Simulation summary

* La2RhAgZn4 (Amm2): r²SCAN plasma frequency 3.58 eV, rms Fermi velocity 4.45 ×10⁵ m/s, resistivity times mean free path 18.0 ×10⁻¹⁶ Ω m², lowest plasma frequency 3.04 eV, highest plasma frequency 4.31 eV, resistivity times mean free path along best axis 13.2 ×10⁻¹⁶ Ω m²
* Sc2Rh5B2Sb (P4/mbm): r²SCAN bulk modulus 206 GPa
* ScGa2Br5 (C2/c): r²SCAN+rVV10 distance to the next valence band 0.10 eV
* IrPt6Zn (C2/m): r²SCAN electrons per atom (filled shells, Ir 5d) 7.9, band centre from the Fermi level (filled shells, Ir 5d) -3.22 eV, electrons per atom (filled shells, Pt 5d) 9.0, band centre from the Fermi level (filled shells, Pt 5d) -3.52 eV, electrons per atom (filled shells, Zn 3d) 10, band centre from the Fermi level (filled shells, Zn 3d) -7.27 eV
* NaI·2H2O (P-1): r²SCAN+rVV10 bulk modulus 17 GPa
* La6N3SeS2 (C2/m): r²SCAN permittivity at 633 nm (ε1) 1.3, permittivity at 633 nm (ε2) 1.2
* La6In5Ga (Cmmm): r²SCAN reflectance (450 nm) 58 %, reflectance (550 nm) 62 %, reflectance (633 nm) 57 %, reflectance (650 nm) 57 %
* Cd5TeS4 (R3m): r²SCAN+rVV10 electrons per atom (filled shells, S 3p) 5.2, band centre from the valence band top (filled shells, S 3p) -3.32 eV
* AgSbS3 (R-3): r²SCAN+rVV10 field gradient Vzz (Ag) 15.1 ×10²¹ V/m², field gradient's asymmetry (Ag) 0.00, field gradient Vzz (Sb) -0.26 ×10²¹ V/m², field gradient's asymmetry (Sb) 0.00, quadrupole coupling size (Sb) 3.45 MHz, highest NQR line (Sb) 1.03 MHz
* La2Rh3Au (R-3m): r²SCAN calculated band gap with spin-orbit coupling 0.00 eV
* C18H18N8NiO2 (P-1): r²SCAN+rVV10 electrons per atom (filled shells, Ni 3d) 8.3, band centre from the valence band top (filled shells, Ni 3d) -1.58 eV, electrons per atom (filled shells, C 2p) 2.7, band centre from the valence band top (filled shells, C 2p) -5.44 eV, electrons per atom (filled shells, O 2p) 4.8, band centre from the valence band top (filled shells, O 2p) -4.93 eV
* Cr3RuRh6 (P21/m): r²SCAN nearest neighbours (Cr–Rh) 2.62 Å, nearest neighbours (Ru–Ru) 2.64 Å